When a rhodium-on-zirconium substitution in zircon-type ZrSiO4 is calculated with r²SCAN, the nearest-neighbour Rh–O distance, charge state -1 is 2.01 angstrom, the Rh displacement from the ideal lattice site, charge state -1 is 0.45 angstrom, the nearest-neighbour Rh–O distance, charge state -3 is 2.08 angstrom, the Rh displacement from the ideal lattice site, charge state -3 is 0.67 angstrom, the nearest-neighbour Rh–O distance, charge state -4 is 2.19 angstrom and the Rh displacement from the ideal lattice site, charge state -4 is 0.72 angstrom.
When SiH4* + Cl* → SiH3* + HCl* on Ni/Si-terminated NiSi(111) with 6.9 Cl·nm⁻² preadsorbed (slab area 1.16 × 10⁻¹⁴ cm² per cell) is calculated with harmonic transition-state theory on optB88-vdW//rev-vdW-DF2 (remark: the same calculation in rev-vdW-DF2 missed its lab check on clean surfaces' barriers; the layer rearranges into a higher form than its reference, and a lower one may exist; the surface itself rearranges; DFT didn't follow the whole path), the log10 k_fwd (s⁻¹ per site, unit coverages) at 200 °C is -5.0, the log10 k_fwd (s⁻¹ per site, unit coverages) at 300 °C is -2.1 and the log10 k_fwd (s⁻¹ per site, unit coverages) at 400 °C is 0.1.
We ran harmonic transition-state theory on RPBE//rev-vdW-DF2 on the surface reaction SiHCl3* → SiCl3* + H* over PtSi(011), Si-terminated, axes b < a < c, with a preadsorbed Si density of 15.8 per nm² (slab area 1.58 × 10⁻¹⁴ cm² per cell) (remark: the saddle has no imaginary mode on a rigid slab; the search may have missed a lower arrangement of the layer; may be too fast, as any rise to the separated fragments isn't counted) and found that its log10 of the probability of reaction per surface impingement from the gas at 300 °C is -15.8.
We ran rev-vdW-DF2 on an ordered monolayer of the sulfonic acid C4H10O3S (R-SO3H → RSO3* + ½ H2, R = butyl) on bare Ta(110) (4.35 molecules per nm², 1 per cell) (remark: this kind of calculation missed its lab check) and found that its film thickness from the topmost atom of the uncoated substrate to the topmost atom of the monolayer, ignoring hydrogen is 7.2 angstrom.
When a Pbcn Hf0.5Zr0.5O2 (111) slab in vacuum (5 cation layers) (alternating Hf/Zr planes, 2 F substituting for each of 2 O per 48 Å² per side, indexed to a 4.9 × 5.7 × 5.2 Å cell) is calculated with one-shot HSE06 on r²SCAN+rVV10 orbitals and geometries (remark: this method missed its lab check; the k-mesh can miss a band edge), the bulk-referenced IP of the surface with the higher vacuum energy is 9.91 eV and the depth of the bulk valence band maximum below the lower of the two surface vacuum levels is 9.84 eV.
We ran ωB97M-V/SMD//B3LYP-D4 on the aqueous cleavage of the Si-O bond of SiF3-OSiH3 (a cluster model of SiO2) by F⁻ (no further explicit waters, etchant at 1 mol/L, associative path) (remark: this method missed its lab check; no saddle was found, so a constrained structure stands in for it; with so few waters the separated reactants lie too high, so the etchant seems too reactive) and found that its second-step (Si–O bond scission) transition-state electronic energy relative to the reactants at infinite separation is 10.0 kJ mol⁻¹.
When the gas-phase reaction Rh(Me-amd)(CO)2 + NH3 → Rh(NH2)(CO)2 + HMe-amd (Me-amd: N,N'-dimethylacetamidinato) is calculated with transition-state theory on CCSD(T)//PBE0-D3(BJ) (remark: not checked against measurements; the saddle lies below the separated products; the reactants first form a complex; the barrier from the reactants' complex may be much higher), the log10 of the reaction frequency per molecule (s⁻¹) in 100 Pa of co-reactant at 400 °C is -1.7.
When a Hf atom (bonded to 6 O at 2.03 to 2.36 Å; 3.1 Å from the defect's centre; 0.5 Å into the amorphous HfO2 from the interface) at an O vacancy with added N (charge +4; spin moment 1 μB; 0.3 Å into the amorphous In2O3 from the interface) in a stack of amorphous HfO2 on amorphous In2O3 is calculated with HSE06 ΔSCF (remark: atoms' shifts narrowly missed their lab check; one small model of the interface; the mean of any spin-split line; includes a wider rearrangement of the stack; atoms move off their sites; the frozen core made Hf's shifts 21% too large in test molecules), the XPS binding-energy shift of Hf 4f from the same atom's defect-free value is 0.70 eV.
When substitutional S on the O site near the interface of amorphous Al2O3 on monolayer MoS2 (6.6 Å deep in the a-Al2O3 layer measured from interface 1, bonded to 3 Al) is calculated with TASK (remark: one site in one model; one charge is only metastable; the same calculation in HSE06 missed its lab check), the (+1/0) charge transition level above the VBM of monolayer MoS2 is -0.99 eV.
When the silicon-magnesium pair (Si_C–Mg_Si) in 4H-silicon carbide (P6_3mc, No. 186) (on the quasi-cubic site of C and the quasi-cubic site of Si, net spin 1 μB at charge +3 and 2 μB at charge +2) is calculated with r²SCAN (remark: it has rearranged away from the named sites; one charge is never the lowest (negative U); such values missed their lab check), the ΔE_rel at q = +3, initial geometry q = +2 is 0.45 eV and the ΔE_rel at q = +2, initial geometry q = +3 is 0.65 eV.
We ran rev-vdW-DF2 on cyclo[C(CH)CCCHCH](ads) → CHC(C)CHCHC(ads) on the Al-terminated (10-11) surface of Ni2Al3 (remark: the saddle has no imaginary mode on a rigid slab; the barrier may be too low, as DFT didn't follow the whole path) and found that its C–C separation in the transition state of the bond undergoing scission is 2.45 angstrom, its total net Bader charge of the adsorbed species in the TS geometry is -4.26 e and its zero-point energy correction to the forward activation energy is -0.06 eV.
We ran PBEsol on interstitial silver (Ag_i) diffusion in sinoite (disilicon dinitride oxide) (path: the lowest for long-range travel along one line, charge 0) (remark: not checked against measurements) and found that its migration energy is 0.41 eV and its pressure derivative of the migration barrier, dE_m/dP is 1.3 Å^3.
We ran r²SCAN+rVV10 on the reaction Ta-N + NH3 → Ta-NH2 + H-N of one molecule with one Ta-N bond in a-Ta3N5 (after reaction at a representative 2.06 Å Ta–N bond, attacked Ta with 5 N neighbours, leaving N with 4 Ta at 100°, 112°, 134° to the bond) (remark: a learned potential made the glass; other bonds change too; the attacked bond doesn't fully break) and found that its separation between the Ta under attack and the departing N is 2.12 angstrom, its Ta(attacked)–N(molecule) distance is 2.56 angstrom, its separation between the incoming molecule's N and the transferred H is 3.39 angstrom and its distance between the leaving-group nitrogen and the transferring hydrogen is 1.04 angstrom.
When the reaction Cu(dmap)2* → Cu(CH3N(CH3)CH2C(CH3)O)(dmap)* + H* on Al/Cu-terminated θ-CuAl2(101) (dmap: 1-dimethylamino-2-propoxide) is calculated with optB88-vdW//rev-vdW-DF2 (remark: the same calculation in rev-vdW-DF2 missed its lab check; the barrier may be far too high, as the path may not begin at the reactant's lowest pose; it probably has a faster way to split), the transition-state energy referenced to the vapor-phase reactant is -2.80 eV.
We ran ωB97M-V/SMD//B3LYP-D4 on the first intermediate in the aqueous cleavage of the Ge-Ge bond of GeH2(GeH3)-GeH3 (a cluster model of germanium) by F⁻ (4 further explicit waters, etchant at 1 mol/L, direct path with no adduct; at this point: with the bond broken and a new group on the center) and found that its Wiberg bond order (WBO) of the germanium–germanium bond to the leaving group is 0.08, its intrinsic atomic orbital partial charge on the central germanium atom is 0.67 e, its partial charge on the leaving germanium from intrinsic atomic orbital analysis is -0.34 e and its Ge–F Wiberg index for the newly created bond is 0.48.
When an O atom (of a hydroxyl; neighbours Ga at 1.87 Å (which has 4 O), Ga at 1.99 Å (5 O); H at 0.969 Å; 0.97 Å from the defect) at interstitial H (charge +1; as a hydroxyl; nearest metals Ga at 2.4 Å, Ga at 2.5 Å, Ga at 2.6 Å, Ga at 3.0 Å and Ga at 3.4 Å) in amorphous In-Ga-O with In:Ga = 1:5 (convolved with a 1 eV broadening function, energies calibrated on the observed peak of ZnO) is calculated with r²SCAN with a full core hole (remark: such values missed their lab check; a learned potential made the glass), the rising-edge energy at 0.25 Mb in the O K-edge absorption spectrum is 534.26 eV, the center of mass of the O K-edge XAS spectrum between 528 and 548 eV is 539.79 eV, the location of the 1st of 2 maxima in the O K-edge absorption cross-section is 536.2 eV and the energy of the 2nd of 2 peaks in the O K-edge XANES is 540.6 eV.
We ran rev-vdW-DF2 on the band of the C-C stretch of CH3 bonded to C (2 modes per cell) at the reacting site after the step ZnEt2 → ZnEt* + Et* on pristine Ru(0001) slab (computational cell 1.0 nm² in area) (remark: not checked against measurements; the product may have lower forms) and found that its out-of-plane IR intensity per cell is 2.9 km/mol.
We ran r²SCAN+rVV10 on a short-circuited Cu(001)/PbZr0.5Ti0.5O3(001)/Cu(001) capacitor with a tetragonal P4mm film (16 cation planes thick, ending in (Zr,Ti)O2 below and PbO above, ordered alloy, fcc Cu strained to fit the film, single domain, polarized away from the top interface, at the interface that the polarization points away from) (remark: not checked against measurements; an interface reacted) and found that its distance between the film's outermost cation plane and the first electrode plane is 2.51 angstrom, its out-of-plane buckling of the electrode's atomic layer adjacent to the film is 0.27 angstrom, its Bader charge summed over the near half of the electrode, per interface area is 2.85 e/nm², its mean O Bader charge (outermost O sites of the film) is -1.20 e and its maximum vertical offset Δz of the film's O from its outermost cations (positive toward the electrode) is 1.43 angstrom.
When tantalum impurity atoms dissolved in zirconium carbide (ZrC) (Fm-3m, No. 225) (rich limits from the elemental reference phases or the onset of spontaneous vacancy formation, neglecting secondary compound phases) is calculated with optB86b-vdW on r²SCAN geometries (remark: not checked against measurements), the equilibrium interstitial diffusion activation energy Q in the Zr-rich limit, measured from its lowest-energy site is 10.72 eV and the equilibrium interstitial diffusion activation energy Q in the C-rich limit, measured from its lowest-energy site is 11.91 eV.
When the reaction O-H* + O-GaMe2* → (O)2GaMe* + CH4 (later ligand exchange; following O-H* + GaMe3 → O-GaMe2* + CH4; the grafted Ga is bonded to two O of the surface) on hydroxylated monoclinic HfO2(001) surface bearing 7.6 bridging OH per nm² (simulation box cross-sectional area: 1.06 nm2) is calculated with r²SCAN+rVV10, the zero-point correction to the activation barrier is -0.10 eV.
When the third transition state in the aqueous cleavage of the Ge-Ge bond of Ge(OH)2F-GeH3 (a cluster model of germanium) by F⁻ (3 further explicit waters, etchant at 1 mol/L, associative path; at this point: Ge-Ge breaks) is calculated with ωB97M-V/SMD//B3LYP-D4, the Wiberg bond order (WBO) of the germanium–germanium bond to the leaving group is 0.12, the intrinsic atomic orbital partial charge on the central germanium atom is 1.78 e and the partial charge on the leaving germanium from intrinsic atomic orbital analysis is -0.36 e.
We ran harmonic transition-state theory on rev-vdW-DF2 on the formation of SiCl3* and H* from SiHCl3* on the Co/Si-terminated CoSi(100) slab with Co preadsorbed at an areal density of 20.5 nm⁻² (slab area 1.17 × 10⁻¹⁴ cm² per cell) (remark: this method missed its lab check on clean surfaces' barriers; the path may rise further; only an estimate, as no saddle converged; may be too fast, as any rise to the separated fragments isn't counted; further bonds break past the saddle) and found that its log10 of the probability of reaction per surface impingement from the gas at 300 °C is -1.7.
We ran r²SCAN on an extra Br atom in amorphous Ti42Si8N50 (mean over cells) (remark: not checked against measurements; the glass itself settled at a site, which makes this unsure; a most stable site has a host atom moved to another place, and a lower one may have been missed; a cell of the glass isn't fully settled; a site's energy may be too low, if the glass itself settled; a learned potential made the glass) and found that its ΔZPE of the solution energy at the ground-state site, from gas-phase Br2 is 0.02 eV.
When the F-decorated V_O near the interface between amorphous SiO2 and monolayer MoS2 (1.8 angstroms inside the SiO2 (amorphous) from interface 1) is calculated with HSE06+D3(BJ) (remark: one site in one model; includes a wider rearrangement of the stack; this method missed its lab check), the (+1/0) charge transition level above the VBM of monolayer MoS2 is 1.69 eV.
We ran HSE06 on H interstitial near the Ge(001) interface with Al2O3 (0.3 Å into the Ge from interface 2, the lower (001) face of Ge against Al2O3, bonded to 1 O at charge +1, bonded to 1 O at charge -1) (remark: one site in one model; the H stays a proton, with its electrons on the stack's own atoms; its depth differs with its charge) and found that its net spin polarization N↑ − N↓ in charge state -1 is 0.00 μB, its nearest-neighbour distance of the H atom (H–O), q = -1 is 0.983 angstrom and its partial charge of the hydrogen atom from intrinsic atomic orbitals, charge state -1 is 0.38 e.
When amorphous indium zinc oxide (In:Zn = 1:3 in atomic ratio) with interstitial hydrogen (defect charge +1, hydroxyl bridging Zn and In via its O, with bonds of 1.94 and 2.07 Å respectively, H to next O 1.65 Å) is calculated with r²SCAN (remark: a learned potential made the glass; this method's wavenumbers just missed their lab check), the harmonic O–H bond-stretching wavenumber is 2983 cm⁻¹, the oxygen–hydrogen bond length is 1.001 angstrom and the net charge on H by Bader partitioning is 0.62 e.
When Sc on Al's site next to interstitial H in wurtzite AlN (P63mc) (net spin 1 μB at charge 0 and 0 μB at charge -1) is calculated with HISS (remark: one charge is never the lowest (negative U); such values missed their lab check), the FWHM at 0 K of the luminescence from electron capture by a centre of charge 0 is 0.80 eV and the PL FWHM (0 K, hole capture, initial charge -1) is 0.62 eV.
When a rhodium-on-titanium substitution in rutile titanium dioxide (P4_2/mnm, No. 136) (charge +1, spin 1, about Cs symmetry, nucleus: O with 3 Ti at 1.93 to 1.98 Å, 3.53 Å from the atom with the most spin, mean of 2 alike) is calculated with DD-PBE0 on HSE06 geometries, the isotropic ¹⁷O hyperfine constant A_iso is -1.43 MHz, the ¹⁷O anisotropic HFCC A_aniso (A∥ = A_iso + 2A_aniso) is -0.74 MHz, the ¹⁷O nuclear quadrupole coupling e²Qq/h is 1.64 MHz and the spin density integrated over the atom's Voronoi cell is 0.013 electrons.
We ran rev-vdW-DF2 on Ru(Me-amd)2(CO) adsorbed on Al/Ru-terminated RuAl(110) (Me-amd: N,N'-dimethylacetamidinate) and found that its minimum adsorbate–surface Ru–Al distance is 2.30 angstrom, its nearest-neighbor distance from adsorbate Ru to surface Ru is 2.83 angstrom, its minimum adsorbate–surface N–Ru distance is 2.08 angstrom, its minimum adsorbate–surface C–Ru distance is 2.08 angstrom, its minimum adsorbate–surface N–Al distance is 1.94 angstrom and its d_max(Ru-N) within the adsorbate is 2.26 angstrom.
When the oxygen-magnesium pair (O_i–Mg_Si) in β-silicon nitride (charge -1, spin 1/2, about Cs symmetry, nucleus: Si with 4 N at 1.71 to 1.79 Å, 2.5 Å from the atom with the most spin, mean of 2 alike) is calculated with HSE06 (remark: the isotropic part lacks core polarization), the ²⁹Si principal hyperfine coupling constant (smallest in magnitude) is -0.41 MHz, the median-magnitude eigenvalue of A(²⁹Si) is -1.57 MHz and the ²⁹Si principal hyperfine coupling constant of largest magnitude is -8.18 MHz.
When an O atom (bonded to 1 In, 1 Ga and 2 Zn; 2.80 Å from the defect) at interstitial H (charge -1; as H on metal; nearest metals In at 1.8 Å, In at 2.1 Å, Zn at 2.2 Å, Zn at 2.4 Å and Zn at 3.2 Å) in amorphous indium gallium zinc oxide with an atomic ratio of In:Ga:Zn = 1:1:4 is calculated with r²SCAN (remark: not checked against measurements; a learned potential made the glass; usually not the lowest form at this charge; without the cell's charged background, about 0.2 eV higher per unit of positive charge; with the core hole its sign may differ), the initial-state oxygen 1s core-electron binding energy minus its mean value in the film without defects is -0.09 eV and the O 1s binding energy shift without final-state effects, relative to the same atom in the absence of the defect is -0.28 eV.
When one Cl2 molecule in OSG (SiCOH) with one methyl group per Si atom (modeled as Si22C22O33H66) (most stable location in one simulation box, center-to-nearest-atom distance in undisturbed glass: 1.9 Å, shortest contact: Cl···H 2.66 Å) is calculated with r²SCAN+rVV10 (remark: not checked against measurements; the glass is a bond-switching model; for the intact gas, which may also react with the glass), the E(host + dissolved gas) − E(host) − E(free gas) is -0.37 eV and the ZPE correction to the solution energy is 0.03 eV.